First-principles data

diamond cubic Si, Na interstitial defect neighboring a substitutional Sn impurity by DFT-r2SCAN => binding energy (positive if they attract) (Sn_Si(0) + Na_i(+1) → Sn_Si–Na_i(+1)) 0.12 eV
alpha-quartz SiO2 (P3221), vacancy of O next to interstitial H by DFT-r2SCAN => binding energy (positive if they attract) (v_O(0) + H_i(+1) → v_O–H_i(+1)) 0.95 eV, binding energy (positive if they attract) (v_O(0) + H_i(-1) → v_O–H_i(-1)) 0.71 eV
wurtzite GaN (P6_3mc, #186), H interstitial defect neighboring an As-for-N substitution by DFT-HSE06 => binding energy (positive if they attract) (As_N(0) + H_i(+1) → As_N–H_i(+1)) 0.09 eV, binding energy (positive if they attract) (As_N(0) + H_i(-1) → As_N–H_i(-1)) 0.41 eV
wurtzite BeO (P6_3mc, #186), H interstitial defect neighboring a F-for-O substitution by PBE0 => binding energy (positive if they attract) (F_O(+1) + H_i(+1) → F_O–H_i(+2)) -0.72 eV, binding energy (positive if they attract) (F_O(+1) + H_i(-1) → F_O–H_i(0)) 1.60 eV, binding energy (positive if they attract) (F_O(-1) + H_i(-1) → F_O–H_i(-2)) 0.16 eV
m-HfO2, Sr-for-Hf substitution neighboring a Sr-for-Hf substitution by DFT-HSE06 (remark: the host may rearrange around Sr_Hf–Sr_Hf(0); the host may rearrange around Sr_Hf(0)) => binding energy (positive if they attract) (between neutral defects) 1.35 eV
monoclinic ZrO2 (P21/c), Ca on Zr's site next to Ca on Zr's site by DFT-HSE06 (remark: the host may rearrange around Ca_Zr–Ca_Zr(-1); the host may rearrange around Ca_Zr(0)) => binding energy (positive if they attract) (Ca_Zr(-1) + Ca_Zr(0) → Ca_Zr–Ca_Zr(-1)) 1.12 eV
C-type O3Y2, Ca-for-Y substitution neighboring an Al-for-Y substitution by PBE0 (remark: the host may rearrange around Al_Y–Ca_Y(+1)) => binding energy (positive if they attract) (Al_Y(+2) + Ca_Y(-1) → Al_Y–Ca_Y(+1)) 0.83 eV
HfZrO4 (Pc), Si on Hf's site next to a vacancy of Zr, an ordered alloy by DFT-r2SCAN (remark: Si_Hf–v_Zr(0) can rearrange into a lower defect; the host may rearrange around Si_Hf–v_Zr(0); Si_Hf–v_Zr can rearrange into a lower defect; v_Zr(0) can rearrange into a lower defect; the host may rearrange around v_Zr(0); v_Zr can rearrange into a lower defect) => binding energy (positive if they attract) (Si_Hf(0) + v_Zr(0) → Si_Hf–v_Zr(0)) 0.74 eV